Ni2CuAuSn8 in #123, 2/2 SL by r²SCAN => cell volume per atom 21.9 Å^3/atom
Mg3ZnSeSTe2 in #25, 1/1 SL by GGA-PBEsol => cell volume per atom 27.4 Å^3/atom
Ni2CuPb in #59 by MACE-MPA-0 (machine-learned potential) => heat of formation 0.15 eV per atom
Ti2Mo2S5Se3 in Cm by r2SCAN+D3(BJ) => cell volume per atom 19.2 Å^3/atom
rock-salt InAs in Fm-3m by vdW-DF-cx => density of states N(E) averaged over approximately EF ± 0.4 eV 0.541 states/eV per atom, polycrystalline shear modulus in the Voigt-Reuss-Hill approximation 27.87 GPa, Young's modulus (Voigt–Reuss–Hill average) 73.52 GPa, c11 148.4 GPa, c12 27.19 GPa, c44 15.58 GPa [measured: InAs (F-43m): Young's modulus 76 GPa (polycrystal); InAs (zincblende, F-43m): shear modulus 31.4 GPa (isotropic polycrystal average)]
Ca6S5 in #12 by GGA-PBEsol (remark: doubtful: the gap is so narrow that the bands may be inverted) => conduction-band effective mass 0.59 m0
Hf2Zn in #139 by WC (remark: doubtful: it includes the strain energy of another functional's geometry) => heat of formation -0.17 eV per atom
CoNi3Al2 in #8 by EAM (force field) (remark: doubtful: it relaxed to a cell whose proportions differ from the given one's by over 8%) => cell volume per atom 12.6 Å^3/atom
ScSbIn2O6 in #146, 2/2 SL by MACE-MPA-0 (machine-learned potential) => heat of formation -2.05 eV per atom
MgAlGaSe4 in P222, 3 + 3 superlattice by SCAN => conduction-band effective mass 0.22 m0
CrTi2HfC2N2 in #8, 4/4 SL by GGA-PBEsol => density of states N(E) averaged over approximately EF ± 0.4 eV 0.351 states/eV per atom, spin polarisation in the vicinity of the Fermi level 0.32 %, maximum spin magnetic moment on a single atom 1.857 Bohr magnetons
Al2NbVO8 in F-43m, 1 + 1 superlattice by LDA => harmonic average of the effective mass of holes over crystal directions 1.523 m0
Hf2CrZn in #123 by TM => density of states N(E) averaged over approximately EF ± 0.4 eV 1.097 states/eV per atom
Cu6InSn in P-3m1, 2 + 2 superlattice by SCAN+rVV10 => density of states N(E) averaged over approximately EF ± 0.4 eV 0.284 states/eV per atom
Rh4Co2Al3Pt3 in #65, 1/1 SL by r²SCAN => net magnetic moment μ 0.45 μB/atom
HfSSe, 2D form, parallel-stacked bilayer, Se on top of S by LDA (remark: doubtful) => ionization energy 5.71 eV